Calculated properties

[HSE03] CoCu5Sn6 in R-3, (11-20) surface, 7.0 Å film: work function = 4.2 eV
[MS-PBEl] orthorhombic Pd₃Ag₅ in Cmmm, gold incorporated on the silver sublattice (site 2 of 3), on 1 of 20 sublattice sites (remark: doubtful: it includes the strain energy of another functional's geometry): substitution energy = -0.2 eV
[PBEsol+SOC] tetragonal TbIr₂Ge₂ in P4/nmm: magnetic moment = 1.2 μB/atom
[HSE] orthorhombic TiAuZnGa in Pmmm: density of states within about 0.4 eV of the Fermi level = 0.452 states/eV per atom
[r²SCAN] monoclinic Mg₂RhNiSb₂ in C2/c: density of states within about 0.4 eV of the Fermi level = 0.547 states/eV per atom
[HISS] KNaGdTaO5 in P4/nmm, (100) surface, 8.5 Å film: electron affinity = 0.9 eV
[r²SCAN] zinc-blende mercury selenide in F4̄3m, silicon incorporated on the mercury sublattice, on 1 of 16 sublattice sites: lattice constant a = 6.192 Å, mean distance from the doped site to its 4 nearest neighbours = 2.323 Å, change in volume per atom = 0.417 %
[GGA-PBEsol] tetragonal MnPd₈ in I4/mmm: lattice constant a = 8.200 Å, lattice constant c = 3.864 Å
[HSE] cubic MnFe₂Ga in Fm3̄m (remark: not the ground state): magnetic moment = 2.0 μB/atom
[GGA-PBEsol] monoclinic In₆NAs₅ in Cm, neutral vacancy on the indium sublattice (site 2 of 4), 36-atom cell, chemical potentials of the pure elements: formation energy = 3.0 eV
[r²SCAN+SOC] hexagonal CaPt₂ in P6₃/mmc, neutral boron interstitial, 36-atom supercell, Pt-rich conditions (remark: doubtful: it includes the strain energy of another functional's geometry): formation energy = 0.9 eV
[r²SCAN] monoclinic Ta₂Nb₂Se₃S₃ in Pm: density of states within about 0.4 eV of the Fermi level = 0.430 states/eV per atom, shear modulus (Hill average) = 47.09 GPa, Young's modulus (Hill average) = 117.2 GPa, energy of mixing from Nb4Se3S3 and Ta4Se3S3 in the Pm structure = -5.098 meV/atom, Poisson's ratio (Hill average) = 0.244, longitudinal speed of sound in a polycrystal = 4.292 km/s
[r²SCAN+rVV10] B2 PdAl in Pm3̄m, gallium incorporated on the aluminum sublattice, on 1 of 16 sublattice sites (remark: doubtful: it includes the strain energy of another functional's geometry): substitution energy = 0.7 eV
[HSE] monoclinic Co₃Ag₂Al₃ in C2, neutral aluminum-on-silver antisite defect (next to 2 Ag, 5 Al and 5 Co), 32-atom cell, chemical potentials of the pure elements (remark: doubtful: it includes the strain energy of another functional's geometry): formation energy = -1.0 eV
[WC] TlNiGaF6 in P312, neutral Li interstitial, 27-atom cell, from the pure elements (remark: doubtful: it includes the strain energy of another functional's geometry): formation energy = -1.7 eV
[PET-OMat-S (machine-learned potential)] tetragonal Sc₄CS₃ in I4/mmm: shear modulus (Hill average) = 69.03 GPa, Young's modulus (Hill average) = 169.2 GPa, elastic constant C11 = 248.2 GPa, elastic constant C12 = 37.76 GPa, elastic constant C13 = 39.58 GPa, elastic constant C33 = 199.5 GPa